First-principles data

kesterite-type copper zinc germanium sulfide, W_Zn, 1/4 substitution by r²SCAN → total magnetic moment per cell 0.002 Bohr magnetons, largest on-site spin moment 0.000 Bohr magnetons